First-principles data

Within r²SCAN+rVV10, Ta incorporated on the Bi sublattice in α-bismuth telluride is found to have a Ta–Te nearest-neighbour bond length for charge +2 of 2.76 Å, a magnitude of the Ta displacement from its lattice site for defect charge +2 of 0.14 Å, a Ta–Te nearest-neighbour bond length for charge +1 of 2.81 Å, a magnitude of the Ta displacement from its lattice site for defect charge +1 of 0.19 Å, a Ta–Te nearest-neighbour bond length for charge 0 of 2.83 Å and a magnitude of the Ta displacement from its lattice site for defect charge 0 of 0.19 Å.